Computed values

- Σ9(221)[1-10] STGB in CsCl-type NiAl with S substituted for Al, solute concentration per unit boundary area: 1.35 nm⁻²: RPBE (remark: not checked against measurements; a lower structure may exist) segregation energy from the same sort of site in bulk NiAl (negative if bound) (most stable site) -1.36 eV